## amorphous Zr2Al2O7, reaction Al-O + H2 → Al-H + H-O of one molecule with one Al-O bond, at one 1.73 Å bond picked as typical, with the attacked Al bonded to 4 O, and the leaving O to 2 Al and 1 Zr at angles of 117° and 130° to the bond
r2SCAN+rVV10 results
remark: this method missed its lab check on reaction energies; a learned potential made the glass; the search is unsure in glasses with a metal; the attacked bond doesn't fully break
free energy of reaction (each gas at 1 bar, 25 °C): 1.74 eV
free energy of reaction (each gas at 1 bar, 400 °C): 2.23 eV
free energy of reaction (each gas at 1 bar, 900 °C): 2.89 eV